r2SCAN predicts that the (310) surface of Li4RhH5 (I4/m) has a specific surface energy of 0.53 J m⁻².

r2SCAN predicts that the (151) face of FeCo2Si3 (iron cobalt silicide) (Cmmm, No. 65) has a specific surface energy of 1.64 J m⁻².

r2SCAN+rVV10 gives the (110) surface of Li2MgGeSe4 (Pmn21) a specific surface energy of 0.41 J m⁻².

r2SCAN+rVV10 gives the (101) surface of Cs2HfTe3 (Cmcm) a specific surface energy of 0.31 J m⁻².